PET-MAD-S 1.6 (machine-learned potential) run on CsNa2Bi (Pmmn) finished: average volume per atom = 40 Å3/atom
DFT-PBEsol run on GaLiS2 (I-42d, no. 122) finished: directionally averaged hole effective mass (harmonic mean) = 0.583 m0, Hill shear modulus = 21.49 GPa, modulus of elasticity (Hill average) = 55.98 GPa, elastic stiffness constant C11 = 66.70 GPa, elastic stiffness constant C12 = 30.83 GPa
vdW-DF-cx run on CdO6SrTaY (F-43m, no. 216) finished: heat of formation = -2.7 eV/atom
TASK run on full-Heusler AlCo2Mn, +1.5% biaxial strain parallel to (001), zero out-of-plane strain finished: density of states within about 0.2 eV of the Fermi energy = 0.713 states/eV per atom, mean Fermi speed = 3.192 10⁵ m/s, spin polarization near EF = -40.59 %, max. atomic spin moment ms = 3.367 Bohr magnetons